## the second transition state in the aqueous cleavage of the Si-N bond of SiF3-N(SiH3)2 (a cluster model of silicon nitride) by H2SO4, 3 further explicit waters, etchant at 1 mol/L, its parts already together, associative path; at this point: H transfer
B3LYP-D4/C-PCM results
length of the Si–N bond to the leaving group: 1.793 Å
imaginary frequency magnitude: 1011 cm-1

## sublimation 1/2 Au2(C10H17N2)2(s) → AuC10H17N2(g) (C10H17N2 has SMILES CC1(C)CC2CC(C)(C)[N-]C2=N1), molecular crystal, space group Pbca, 4 formula units per primitive cell
rev-vdW-DF2 results
remark: this method missed its lab check on differences between like compounds; this functional's sublimation energies depend on the pseudopotentials
static energy of sublimation ΔE<sub>sub</sub>, phonons and molecular vibrations excluded: 349.6 kJ mol⁻¹
ΔH<sub>subl</sub> at 298 K (est., static energy less 2RT): 344.7 kJ mol⁻¹

## NiSi in Pnma, vacancy-mediated migration of aluminum, on Si's site, paired with a vacancy of Si, axes b < a < c
r²SCAN results
net Bader charge of the Al atom in the transition state: 2.04 e
magnetic moment of Al at the transition state: 0.0 Bohr magnetons
relaxation volume at the saddle point: 0.8 Å^3
d<sub>min</sub>(Al-Ni) at the TS: 2.31 Å
d<sub>min</sub>(Al-Si) at the TS: 2.55 Å

## gas-phase dissociative ionization e⁻ + TiCp(OMe)3 → TiCp(OMe)2 + OCH3⁺ (rearranged) + 2 e⁻
ωB97M-V//ωB97X-D3(BJ) results
remark: not checked against measurements
thermochemical onset at 0 K: 10.53 eV

## ZrF<sub>4</sub> (β polymorph), (100) surface, reaction Zr* + 4 F* + 2 HCl(g) → Zr vacancy + ZrF2Cl2(g) + 2 HF(g) at a top Zr atom (originally bonded to 6 F), 1.54 nm² cell
ωB97M-V//r2SCAN+rVV10 results
remark: r2SCAN+rVV10 missed its lab check on which materials etch
ΔE<sub>rxn</sub> per atom removed (overall reaction): 3.93 eV

## α-cristobalite SiO2(101) with 4.9 single silanols per nm², C atom (bonded to 3 H and C; one of 3 alike) of intact adsorbed Y(MeCp)3, coverage 0.61 per nm²
PBEsol ΔSCF on r2SCAN+rVV10 geometries results
remark: its lab check passed, but had no case like this
binding energy E<sub>b</sub> of the carbon 1s level with respect to the vacuum level of the surface without adsorbates (calibrated to one measured line): 290.10 eV

## bare (110)-oriented molybdenum surface, Ru atom (in O2Ru; bonded to 2 O, and to 4 Mo of the surface) of reacted RuO4 (split into ORu (on Mo) and 3 × O (on Mo)), coverage 0.89 per nm²
r2SCAN+rVV10 results
remark: other products may be lower
distance from Ru to its nearest bonded O neighbour: 2.13 Å
max. Ru-O bond distance: 2.14 Å
closest Ru–Mo contact distance to the surface: 2.43 Å
longest Ru–Mo(surf) bond length: 2.69 Å
perpendicular height above the outermost heavy atom of the adsorbate-free substrate: 1.7 Å

## near-interfacial C_i defect in the SiO<sub>2</sub>-on-4H-SiC(11-20) structure, 0.9 Å into the amorphous SiO2 from interface 1, bonded to 1 C + 1 O at charge +2, bonded to 1 O at charge -2
HSE06 results
remark: one site in one model; one charge is only metastable; includes a wider rearrangement of the stack; the defect moves or rebonds away from this site; not converged with the cell's size; its depth differs with its charge; this method missed its lab check
Fermi level above the amorphous SiO<sub>2</sub> VBM at which charge states 0 and -2 have equal formation energy: 5.65 eV
(0/-2) charge transition level below the CBM of amorphous SiO<sub>2</sub>: 1.83 eV

## wurtzite GaN in P6<sub>3</sub>mc, platinum interstitial (Pt<sub>i</sub>), in its lowest form at each charge
r²SCAN results
remark: not checked against measurements
P<sub>min</sub> (q = +2, E<sub>F</sub> at VBM), lowest principal value of the elastic dipole tensor P<sub>ij</sub> (P > 0 for expansion): 25.9 eV
intermediate principal double-force moment of the defect (elastic dipole, positive = expansive), charge +2, Fermi level at the top of the valence band: 28.8 eV
elastic dipole tensor, max. principal value (q = +2, E<sub>F</sub> at VBM, > 0 for expansion): 32.3 eV

## gaseous V(NMe2)2⁻, quintet, anion of: bis(dimethylamido)vanadium
ωB97X-D3(BJ) results
remark: a ground state's spin is unsure
V–N distance (center to ligand): 1.989 Å
θ(N–V–N): 138 °

## dissociation of adsorbed CHCHCHCHCH into adsorbed CHCHCCHCH and adsorbed H on the Si-terminated (021) surface of C49-TiSi<sub>2</sub> (indexed with a < c < b)
harmonic transition-state theory on RPBE//rev-vdW-DF2 results
remark: the barrier may be too low, as DFT didn't follow the whole path
log10(k<sub>1</sub>/s⁻¹), forward step, T = 200 °C: 10.4
log10(k<sub>1</sub>/s⁻¹), forward step, T = 300 °C: 10.9
log10(k<sub>1</sub>/s⁻¹), forward step, T = 400 °C: 11.2
log10 of the backward rate constant in site⁻¹ s⁻¹ at 300 °C and unit coverages: 2.3

## tetragonal (P42/nmc) Hf<sub>0.5</sub>Zr<sub>0.5</sub>O<sub>2</sub>:Nd with Nd at a cation-site fraction of 18.8% and compensating V_O at an O-site fraction of 4.69%, stress-free, one quasi-random Hf13Zr13Nd6O61 cell
r2SCAN+rVV10 results
remark: this method missed its lab check; the tetragonal cell is distorted, and is tetragonal only on average; the cell is held, and may deform if free; nearer to cubic than to tetragonal
average low-frequency dielectric constant at constant strain: 32.9
smallest principal component of the clamped static dielectric tensor: 27.5
second-largest principal static permittivity at constant strain: 32.4
largest eigenvalue of the static dielectric tensor at fixed strain: 38.7

## saddle point for O migration into the Si-terminated (111) surface of CoSi<sub>2</sub>, 2.0 O atoms/nm², between its most stable site on the surface and that up to 2.58 Å deep
rev-vdW-DF2 results
vibrational wavenumber of O in the frozen host (lower of two modes normal to the path): 370 cm-1
ν<sub>⊥</sub>(O) (higher of two modes perpendicular to the path, fixed host): 640 cm-1

## ordered Hf<sub>0.5</sub>Zr<sub>0.5</sub>O<sub>2</sub> in Pc, substitutional nitrogen impurity at the oxygen site (N<sub>O</sub>), polar orthorhombic phase, Hf and Zr in alternate (001) planes, charge -1, on the O site with 2 Hf at 2.12 to 2.24 Å and 2 Zr at 2.15 to 2.26 Å
r²SCAN results
Q_O (Bader, single atom at r = 4.2 Å from the defect centre): -1.33 e
Q_O (Bader, single atom at r = 4.3 Å from the defect centre): -1.33 e

## the first transition state in the aqueous cleavage of the Si-O bond of Si(OH)3-OSiF3 (a cluster model of SiO2) by HF with H3O⁺, 3 further explicit waters, etchant at 1 mol/L, its parts already together, associative path; at this point: Si-F forms and H transfer
ωB97M-V/SMD//B3LYP-D4 results
WBI(Si–O_leaving): 0.60
IAO charge on the central Si atom: 1.94 e
net atomic charge of the leaving O from IAO population analysis: -1.02 e
forming-bond Si–F Wiberg index: 0.19

## Ge(100)-(2×1), with one OH and one H on each dimer, and every OH on the same side of the row, reaction O-H* + GaMe3 → O-GaMe2* + CH4 (first ligand exchange), 1.28 nm² cell
transition-state theory on ωB97M-V//r2SCAN+rVV10 results
remark: r2SCAN+rVV10 missed its lab check on barriers
common logarithm of the rate constant in s⁻¹ for the adsorbed reactant to cross the barrier at 400 °C: 4.5

## isolated Cu adatom at an Ge-alloyed A-type step edge on Cu(111) (Ge in alternate edge sites)
PBEsol results
remark: the same calculation in r2SCAN+rVV10 missed its lab check on metal adatoms; the added element's arrangement is assumed
energy change on adsorbing a free atom at the step's foot (negative if bound): -3.743 eV

## bulk In2O3 in Ia-3, etch reaction 1/2 In2O3(s) + 3 HCl(g) + NMe3(g) → InCl3(NMe3)(g) + 1.5 H2O(g)
ωB97M-V//r2SCAN+rVV10 results
remark: only r2SCAN+rVV10 has a lab check's verdict; the last uptake includes an O atom's return to its site
ΔE<sub>rxn</sub> per atom removed (overall reaction): -1.78 eV

## Mn(CO)4(NO) in solid form, molecular crystal, SG C2/c, 2 f.u./primitive cell
r2SCAN-D4//rev-vdW-DF2 results
remark: the same calculation in rev-vdW-DF2 missed its lab check on differences between like compounds; the crystal's bond lengths may be wrong, to judge by measurements
static energy of sublimation ΔE<sub>sub</sub>, phonons and molecular vibrations excluded: 60.0 kJ mol⁻¹
latent heat of sublimation at 298 K: 55.2 kJ mol⁻¹
D4 dispersion contribution to the static sublimation energy: 36.2 kJ mol⁻¹

## alpha-As<sub>2</sub>Te<sub>3</sub> in C2/m, substitutional antimony impurity at the arsenic site (Sb<sub>As</sub>), on the 4i site with 3 Te neighbours at a mean 2.67 Å
r2SCAN+rVV10 with HSE06 band edges results
remark: this method missed its lab check
only stable charge state: 0.00 e

## glassy InGaZnO<sub>4</sub>, O atom (bonded to 3 In and 1 Ga; to 2 In and 1 Ga without the defect; 3.85 Å from the defect) at interstitial H (charge +1; as a hydroxyl; nearest metals In at 2.4 Å, In at 2.7 Å, Zn at 2.8 Å, Ga at 2.8 Å and In at 2.9 Å)
LAK on r2SCAN geometries results
remark: such values missed their lab check; a learned potential made the glass
C_Q(¹⁷O): 2.33 MHz

## freestanding (111)-oriented ZrO<sub>2</sub> thin film 8 cation layers thick, cut from the ferroelectric orthorhombic Pca2_1 phase, polar axis c, with 4 H2O taken up on each face and 1 × (H⁺ taken off on the positive face and H⁺ added on the negative face) per 46 Å² cell
r2SCAN+rVV10 results
remark: not checked against measurements; some molecules are loosely bound and turn easily; sensitive to the arrangement of H; the k-mesh can miss a band edge
ionization potential (IP) on the positive-polarization side: 6.31 eV
VBM depth below the vacuum level of the negative polar face: 5.35 eV
χ (P⁺ surface): 1.95 eV
electron affinity χ of the negatively poled surface: 0.98 eV
computed band-gap energy (counting any surface states): 4.4 eV

## NH<sub>2</sub>/NH-terminated amorphous Si<sub>3</sub>N<sub>4</sub> (4.3 NH<sub>2</sub>/nm², 4.3 NH/nm²), reaction Ru(C6H6)(chd) → Ru(C6H6)* + chd (Ru(C6H6)(chd) = (benzene)(1,3-cyclohexadiene)ruthenium), 1.16 nm² cell, gas at 10 Pa
transition-state theory on rev-vdW-DF2//r2SCAN+rVV10 results
remark: this method missed its lab check on sticking probabilities; a lower path may exist; an upper limit; from a constrained structure, not a true saddle; its edge-sharing tetrahedra may be unusually reactive; one patch of a glass that a learned potential made; the slab has a lower form; with estimated vibrations
Arrhenius activation energy referenced to the adsorbed state at 250 °C: 2.55 eV
decadic logarithm of the rate coefficient in s⁻¹ for reaction out of the adsorbed state at 250 °C: -11.3
log10 of the fraction of impinging molecules that react at 250 °C: -22.7

## the gas-phase ion-pair formation e⁻ + RhCl(PF3) → RhCl⁺ + PF3⁻ + e⁻
PBE0-D3(BJ)//ωB97X-D3(BJ) results
remark: not checked against measurements; a ground state's spin is unsure
thermochemical onset at 0 K: 11.02 eV